{"formula": "ZnMn2GaO6", "sg": "P1", "xc": "r2SCAN+U", "one-dimensional rms displacement of Zn atoms at 298 K [Å]": 0.077, "one-dimensional rms displacement of Mn atoms at 298 K [Å]": 0.057, "one-dimensional rms displacement of Ga atoms at 298 K [Å]": 0.063, "one-dimensional rms displacement of O atoms at 298 K [Å]": 0.071}
{"formula": "Cmce P(010) on I-42d SiO2(101)", "xc": "r2SCAN+rVV10 with HSE06 band edges", "VBO (P relative to SiO₂) [eV]": 5.59, "CBO (P relative to SiO₂) [eV]": -1.84}
{"formula": "NdNpO₄", "sg": "R3̄m", "xc": "DFT (r2SCAN)", "remark": "4f levels left out", "calculated SOC-corrected band gap [eV]": 0.40}
{"formula": "rhombohedral Bi₂Se₃", "sg": "R3̄m", "case": "substitutional O on the Se site, 6c site (0, 0, 0.21), most favorable growth conditions for this defect", "xc": "r2SCAN+rVV10 with HSE06 band edges", "defect formation energy with EF halfway between the VBM and CBM [eV]": 1.02}
{"formula": "ZrRh₂IrB", "sg": "P4/mmm", "xc": "DFT (r2SCAN)", "absolute value of the nuclear quadrupole coupling constant of boron [MHz]": 0.272, "maximum boron nuclear quadrupole resonance (NQR) frequency [MHz]": 0.136}
{"formula": "GeVSe₃", "sg": "P1̄", "xc": "r2SCAN with spin–orbit coupling", "local orbital moment on V with [1 −0.97 −0.05] as the spin quantisation axis [Bohr magnetons]": -0.025, "local orbital moment on V with [1 0.99 0.06] as the spin quantisation axis [Bohr magnetons]": -0.028}
{"formula": "AgAsO₂", "sg": "C2", "xc": "DFT (r2SCAN)", "one-dimensional rms displacement of Ag atoms at 298 K [Å]": 0.139, "one-dimensional rms displacement of As atoms at 298 K [Å]": 0.101, "one-dimensional rms displacement of O atoms at 298 K [Å]": 0.123}
{"formula": "CaY₃Ti₄O₁₂", "sg": "P1", "xc": "r2SCAN+U", "electron effective mass me* at 4° to [110] [m₀]": 2.6, "electron effective mass me* at 12° to [11̄0] [m₀]": 9.0, "me* (10° from c*) [m₀]": 20}